{"compound": "Zn2PN3", "space_group": "Cmce", "method": "DFT-PBEsol", "photon energy at which the absorption coefficient reaches 10 μm⁻¹ [eV]": 3.390, "reflectance at 589 nm [%]": 22.16, "index of refraction n for 589 nm light": 2.778, "optical constant k at λ = 589 nm": 0.042, "index of refraction n for 193 nm light": 2.756, "optical constant k at λ = 193 nm": 1.465}
{"compound": "SbGaCl6", "space_group": "C2", "method": "evGW@r2SCAN", "photon energy at which the absorption coefficient reaches 10 μm⁻¹ [eV]": 5.666, "reflectance at 589 nm [%]": 10.02, "index of refraction n for 589 nm light": 1.926, "optical constant k at λ = 589 nm": 0.000, "index of refraction n for 193 nm light": 2.913, "optical constant k at λ = 193 nm": 0.327}
{"compound": "Sn2BiInSe2S3", "space_group": "Cm", "method": "DFT-HSE06", "photon energy at which the absorption coefficient reaches 10 μm⁻¹ [eV]": 1.032, "reflectance at 589 nm [%]": 51.12, "index of refraction n for 589 nm light": 4.447, "optical constant k at λ = 589 nm": 2.593, "index of refraction n for 193 nm light": 1.173, "optical constant k at λ = 193 nm": 1.784}
{"compound": "KRbSn2O3", "space_group": "R-3m", "method": "DD-PBE0", "photon energy at which the absorption coefficient reaches 10 μm⁻¹ [eV]": 3.206, "reflectance at 589 nm [%]": 15.91, "index of refraction n for 589 nm light": 2.319, "optical constant k at λ = 589 nm": 0.128, "index of refraction n for 193 nm light": 1.534, "optical constant k at λ = 193 nm": 0.897}
{"compound": "silver copper sulfide", "space_group": "Ima2", "method": "HSE06+D3(BJ)", "photon energy at which the absorption coefficient reaches 10 μm⁻¹ [eV]": 2.426, "reflectance at 589 nm [%]": 28.80, "index of refraction n for 589 nm light": 3.308, "optical constant k at λ = 589 nm": 0.160, "index of refraction n for 193 nm light": 1.962, "optical constant k at λ = 193 nm": 1.517}
{"compound": "ordered Ge1.5Si1.5C", "space_group": "Pmm2", "system": "uniaxially strained by -3.6% along [001]", "method": "TASK", "photon energy at which the absorption coefficient reaches 10 μm⁻¹ [eV]": 2.521, "reflectance at 589 nm [%]": 31.47, "index of refraction n for 589 nm light": 3.534, "optical constant k at λ = 589 nm": 0.262, "index of refraction n for 193 nm light": 2.236, "optical constant k at λ = 193 nm": 3.452}
{"compound": "2H-tungsten diselenide", "space_group": "P63/mmc", "system": "sheared by +2.25% between the [1-100] and [11-20] axes", "experiment": "unstrained WSe2 (P63/mmc): refractive index = 4.5", "method": "DFT-HSE06", "photon energy at which the absorption coefficient reaches 10 μm⁻¹ [eV]": 2.188, "reflectance at 589 nm [%]": 38.24, "index of refraction n for 589 nm light": 4.225, "optical constant k at λ = 589 nm": 0.257, "index of refraction n for 193 nm light": 2.451, "optical constant k at λ = 193 nm": 2.705}
{"compound": "stillwellite-type strontium borophosphate", "method": "DFT-PBEsol", "photon energy at which the absorption coefficient reaches 10 μm⁻¹ [eV]": 7.387, "reflectance at 589 nm [%]": 7.366, "index of refraction n for 589 nm light": 1.745, "optical constant k at λ = 589 nm": 0.000, "index of refraction n for 193 nm light": 2.025, "optical constant k at λ = 193 nm": 0.008}
{"compound": "PbZrO3", "space_group": "R-3c", "system": "+1.5% shear strain between [1-100] and [0001]", "experiment": "unstrained PbZrO3 (Pbam): refractive index = 2.16 (at 589 nm, least principal value)", "method": "DFT-PBEsol", "photon energy at which the absorption coefficient reaches 10 μm⁻¹ [eV]": 3.251, "reflectance at 589 nm [%]": 22.82, "index of refraction n for 589 nm light": 2.829, "optical constant k at λ = 589 nm": 0.000, "index of refraction n for 193 nm light": 2.417, "optical constant k at λ = 193 nm": 2.306}
{"compound": "Hg3BeS2Se2", "space_group": "Cmm2", "method": "TM", "photon energy at which the absorption coefficient reaches 10 μm⁻¹ [eV]": 1.928, "reflectance at 589 nm [%]": 34.00, "index of refraction n for 589 nm light": 3.622, "optical constant k at λ = 589 nm": 0.767, "index of refraction n for 193 nm light": 2.167, "optical constant k at λ = 193 nm": 1.456}
{"compound": "chalcopyrite magnesium silicon arsenide", "space_group": "I-42d", "method": "DFT-PBEsol", "photon energy at which the absorption coefficient reaches 10 μm⁻¹ [eV]": 2.153, "reflectance at 589 nm [%]": 40.42, "index of refraction n for 589 nm light": 4.464, "optical constant k at λ = 589 nm": 0.338, "index of refraction n for 193 nm light": 1.267, "optical constant k at λ = 193 nm": 2.510}
{"compound": "ordered Sr0.5Ca0.5Se2", "space_group": "P4/nbm", "system": "at the lattice parameters of SrCaTe4", "method": "DFT-r2SCAN", "photon energy at which the absorption coefficient reaches 10 μm⁻¹ [eV]": 3.323, "reflectance at 589 nm [%]": 22.11, "index of refraction n for 589 nm light": 2.758, "optical constant k at λ = 589 nm": 0.201, "index of refraction n for 193 nm light": 1.298, "optical constant k at λ = 193 nm": 1.819}
{"compound": "In3Al2AsSb4", "space_group": "C2", "method": "DFT-HSE06", "photon energy at which the absorption coefficient reaches 10 μm⁻¹ [eV]": 2.050, "reflectance at 589 nm [%]": 41.63, "index of refraction n for 589 nm light": 4.553, "optical constant k at λ = 589 nm": 0.606, "index of refraction n for 193 nm light": 0.942, "optical constant k at λ = 193 nm": 2.378}
{"compound": "LiBSe2", "space_group": "I-42d", "method": "DFT-r2SCAN", "photon energy at which the absorption coefficient reaches 10 μm⁻¹ [eV]": 4.170, "reflectance at 589 nm [%]": 19.86, "index of refraction n for 589 nm light": 2.608, "optical constant k at λ = 589 nm": 0.000, "index of refraction n for 193 nm light": 2.547, "optical constant k at λ = 193 nm": 2.477}
{"compound": "Rb2LiAgBr2Cl2", "space_group": "Pmm2", "method": "DFT-HSE06", "photon energy at which the absorption coefficient reaches 10 μm⁻¹ [eV]": 5.372, "reflectance at 589 nm [%]": 7.635, "index of refraction n for 589 nm light": 1.764, "optical constant k at λ = 589 nm": 0.000, "index of refraction n for 193 nm light": 2.055, "optical constant k at λ = 193 nm": 0.205}
{"compound": "Ca2ZnWO6", "space_group": "I4/m", "system": "at the lattice parameters of Sr2ZnWO6", "method": "DFT-PBEsol", "photon energy at which the absorption coefficient reaches 10 μm⁻¹ [eV]": 3.304, "reflectance at 589 nm [%]": 18.64, "index of refraction n for 589 nm light": 2.519, "optical constant k at λ = 589 nm": 0.000, "index of refraction n for 193 nm light": 2.341, "optical constant k at λ = 193 nm": 0.976}
{"compound": "2H-YCuO2", "space_group": "P63/mmc", "system": "-4.5% biaxial strain in the (0001) plane", "method": "DFT-HSE06", "photon energy at which the absorption coefficient reaches 10 μm⁻¹ [eV]": 4.182, "reflectance at 589 nm [%]": 11.57, "index of refraction n for 589 nm light": 2.031, "optical constant k at λ = 589 nm": 0.000, "index of refraction n for 193 nm light": 1.670}
{"compound": "KTlC2O6", "space_group": "R-3", "method": "mBEEF", "photon energy at which the absorption coefficient reaches 10 μm⁻¹ [eV]": 3.425, "reflectance at 589 nm [%]": 9.659, "index of refraction n for 589 nm light": 1.902, "optical constant k at λ = 589 nm": 0.000, "index of refraction n for 193 nm light": 1.573, "optical constant k at λ = 193 nm": 0.119}
{"compound": "SbN9", "space_group": "R-3", "system": "at 0.5 gigapascals", "method": "evGW0@r2SCAN", "photon energy at which the absorption coefficient reaches 10 μm⁻¹ [eV]": 5.820, "reflectance at 589 nm [%]": 11.54, "index of refraction n for 589 nm light": 2.029, "optical constant k at λ = 589 nm": 0.000, "index of refraction n for 193 nm light": 3.611, "optical constant k at λ = 193 nm": 0.919}
{"compound": "PbSrPBr", "space_group": "R3m", "method": "r2SCAN+rVV10", "photon energy at which the absorption coefficient reaches 10 μm⁻¹ [eV]": 2.557, "reflectance at 589 nm [%]": 27.23, "index of refraction n for 589 nm light": 3.180, "optical constant k at λ = 589 nm": 0.086, "index of refraction n for 193 nm light": 0.977, "optical constant k at λ = 193 nm": 1.961}
{"compound": "thortveitite-type scandium pyrogermanate", "system": "at 6 gigapascals", "experiment": "Sc2Ge2O7 (C2/m) at ambient pressure: refractive index = 1.847", "method": "r2SCAN50", "photon energy at which the absorption coefficient reaches 10 μm⁻¹ [eV]": 10.24, "reflectance at 589 nm [%]": 6.187, "index of refraction n for 589 nm light": 1.662, "optical constant k at λ = 589 nm": 0.000, "index of refraction n for 193 nm light": 1.772, "optical constant k at λ = 193 nm": 0.000}
{"compound": "Ag2HfBr5I", "space_group": "I4mm", "method": "M11", "photon energy at which the absorption coefficient reaches 10 μm⁻¹ [eV]": 8.100, "reflectance at 589 nm [%]": 6.510, "index of refraction n for 589 nm light": 1.685, "optical constant k at λ = 589 nm": 0.000, "index of refraction n for 193 nm light": 1.882, "optical constant k at λ = 193 nm": 0.000}
{"compound": "Ca5Bi2O2", "space_group": "P4/mmm", "system": "+2.4% (001) biaxial strain", "method": "DFT-PBEsol", "photon energy at which the absorption coefficient reaches 10 μm⁻¹ [eV]": 1.507, "reflectance at 589 nm [%]": 33.17, "index of refraction n for 589 nm light": 3.312, "optical constant k at λ = 589 nm": 1.109, "index of refraction n for 193 nm light": 0.973, "optical constant k at λ = 193 nm": 1.590}
{"compound": "KNbO3", "space_group": "Pm-3m", "system": "+0.5% uniaxial strain along [001]", "experiment": "unstrained KNbO3 (Amm2): refractive index = 2.3", "method": "DFT-r2SCAN", "photon energy at which the absorption coefficient reaches 10 μm⁻¹ [eV]": 2.813, "reflectance at 589 nm [%]": 20.21, "index of refraction n for 589 nm light": 2.634, "optical constant k at λ = 589 nm": 0.000, "index of refraction n for 193 nm light": 1.520}